DFT results

1. ScAgZnSn (Pmmm): HSE06 hybrid DFT S-wave velocity of the polycrystalline material 2.369 km s⁻¹, θ_D from elastic constants 292.0 K
2. AgInSnTeSe3 (P1): MACE-MPA-0+D3(BJ) (machine-learned potential) S-wave velocity of the polycrystalline material 1.539 km s⁻¹, θ_D from elastic constants 166.9 K
3. La2Ru3Mn (R-3m): DFT (PBEsol) S-wave velocity of the polycrystalline material 1.325 km s⁻¹, θ_D from elastic constants 171.1 K
4. Rb6ICl5 (P-62m): PET-OMAD-S (machine-learned potential) S-wave velocity of the polycrystalline material 1.468 km s⁻¹, θ_D from elastic constants 146.4 K
5. EuRhGa (P4/nmm): r2SCAN meta-GGA S-wave velocity of the polycrystalline material 1.911 km s⁻¹, θ_D from elastic constants 225.9 K
6. Y2SiGeO7 (P21/m): MACE-MPA-0 (machine-learned potential) S-wave velocity of the polycrystalline material 3.534 km s⁻¹, θ_D from elastic constants 489.0 K
7. La2Ag2ZnHgGa4 (C222): MACE-MPA-0 (machine-learned potential) S-wave velocity of the polycrystalline material 2.004 km s⁻¹, θ_D from elastic constants 239.5 K
8. Sr2YScAg2Se6 (Cm): DFT (PBEsol) S-wave velocity of the polycrystalline material 2.178 km s⁻¹, θ_D from elastic constants 249.8 K